LaAg₄Zn [No. 216] by DFT (r2SCAN) -> absorption of a small sphere in water (400 to 700 nm) 20 μm²/μm³, absorption of a small sphere in water (700 to 1350 nm) 4.2 μm²/μm³
ordered V₃Ga₀.₂₅Al₀.₇₅ [No. 47] by DFT (r2SCAN) -> field gradient Vzz (Ga) 0.26 ×10²¹ V/m², field gradient's asymmetry (Ga) 0.21, quadrupole coupling size (Ga) 1.07 MHz, highest NQR line (Ga) 0.539 MHz
NaYSn₂Cl₈ [No. 10] by r2SCAN+rVV10 -> formation energy -1.8 eV per atom
V₃WMo₄ [No. 123] by DFT (r2SCAN) -> states at the Fermi level 0.53 per eV per atom
Fe11Si [Cmmm] by DFT (r2SCAN) -> formation energy -0.1 eV per atom
Ba₃Pd₂ [No. 148] by DFT (r2SCAN) -> nearest neighbours (Pd–Pd) 2.95 Å, nearest neighbours (Ba–Pd) 3.25 Å
YbCmTe₃ [No. 63] by r2SCAN+rVV10 -> nearest neighbours (Yb–Te) 2.96 Å, nearest neighbours (Cm–Te) 3.10 Å
Co₂Fe₃Nb(PO₄)₆ [No. 146] by r2SCAN+U -> elastic constant (C11) 241 GPa, elastic constant (C12) 114 GPa, elastic constant (C13) 88.9 GPa, elastic constant (C33) 199 GPa, elastic constant (C44) 45.8 GPa, elastic constant (C14) -0.9 GPa
Ba₂Mg₆In [No. 12] by DFT (r2SCAN) -> mean Bader basin volume (Ba) 32.4 Å³, mean Bader basin volume (Mg) 25.8 Å³, mean Bader basin volume (In) 54.0 Å³
SmRh₂B₂C [No. 139] by DFT (r2SCAN) -> elastic constant (C11) 288 GPa, elastic constant (C12) 185 GPa, elastic constant (C13) 159 GPa, elastic constant (C33) 311 GPa, elastic constant (C44) 35.8 GPa, elastic constant (C66) 149 GPa
LiBa2GaS4 [P21/m] by r2SCAN+rVV10 -> electron effective mass 0.49 electron masses
La₂Zn₃Ga₅ [No. 72] by DFT (r2SCAN) -> electrons per atom (filled shells, La 5d) 2.3, band centre from the Fermi level (filled shells, La 5d) -2.47 eV, electrons per atom (filled shells, La 4f) 0.2, band centre from the Fermi level (filled shells, La 4f) -1.59 eV, electrons per atom (filled shells, Zn 3d) 9.9, band centre from the Fermi level (filled shells, Zn 3d) -7.73 eV